{"formula": "Cu3Ga/Ir/Ru(0001) (ε = −1%, T = 300 °C, p = 10000 Pa)", "xc": "RPBE", "lowest exchange energy with the second layer [eV]": 0.97, "barrier of O + H [eV]": 1.09}
{"formula": "ThTeF2", "sg": "R3m", "xc": "HSE06", "calculated band gap [eV]": 2.92}
{"formula": "GaInZnS4", "sg": "I-4", "xc": "r2SCAN+rVV10", "formation energy [eV/atom]": -0.85}
{"formula": "Fe2YGe2", "sg": "I4/mmm", "xc": "r2SCAN", "net magnetic moment [μB/atom]": 1.06}
{"formula": "CoAlO3", "sg": "R-3", "xc": "r2SCAN+U", "formation energy [eV/atom]": -2.26}
{"formula": "strontium nickelate", "sg": "C2/m", "xc": "r2SCAN+U", "formation energy [eV/atom]": -1.86}
{"formula": "10^17.75 cm⁻³ P-doped ZnTe from growth at 1000 °C and anion share 0.2", "xc": "VASP (PBEsol with hybrid band edges)", "remark": "in holes, at the solubility limit", "log10 of the doping limit per cm³": 19.37}
{"formula": "MnGeTe2", "sg": "P4/mmm", "xc": "r2SCAN+rVV10", "density [g/cm³]": 6.31, "energy above competing phases [meV/atom]": 42, "cohesive energy [eV/atom]": 3.40}